Computed values

Cd1 Mg4 O6 Zn1 (space group Cm)
functional: LAK
remark: doubtful
hole effective mass (harmonic mean over directions): 1.506 m₀

SiGeO4 (space group Pnc2)
functional: PBEsol
remark: doubtful
hole effective mass (harmonic mean over directions): 0.982 m₀

Ba2 Mo1 O8 W1 (space group I-4)
functional: WC
remark: doubtful
hole effective mass (harmonic mean over directions): 3.528 m₀

Cl6 Cs1 Rb1 Sc1 Tl1 (space group F-43m)
functional: rSCAN
hole effective mass (harmonic mean over directions): 0.662 m₀

Al1 As1 Ga2 P2 (space group Cm)
functional: LDA
hole effective mass (harmonic mean over directions): 0.202 m₀

Ga1 Se1 (space group P-6m2), two-dimensional structure, 4 ML
functional: PBE+D3(BJ)
hole effective mass (harmonic mean over directions): 1.790 m₀

ordered Mg<sub>0.5</sub>Zn<sub>0.5</sub>Cl<sub>2</sub> (space group C2/m)
functional: PBE+D3
remark: doubtful
hole effective mass (harmonic mean over directions): 1.365 m₀

Al1 Ga1 O4 Pb1 (space group Cc)
functional: PBEsol
remark: doubtful
hole effective mass (harmonic mean over directions): 1.486 m₀

ZrGe2Si3O12 (space group P1)
functional: PBEsol
remark: doubtful
hole effective mass (harmonic mean over directions): 8.006 m₀

Al2 Ga1 N6 Sc1 Y2 (space group C2)
functional: optB88-vdW
hole effective mass (harmonic mean over directions): 0.422 m₀

Al3 Ga2 In3 P8 (space group Cm)
functional: PBEsol
hole effective mass (harmonic mean over directions): 0.246 m₀

B1 S3 Sc1 (space group R-3c)
functional: PBE
hole effective mass (harmonic mean over directions): 0.572 m₀
G<sub>VRH</sub>: 32.75 GPa
E<sub>Hill</sub>: 85.24 GPa
elastic stiffness constant C<sub>11</sub>: 137.6 GPa
elastic stiffness constant C<sub>12</sub>: 59.53 GPa
elastic stiffness constant C<sub>13</sub>: 48.60 GPa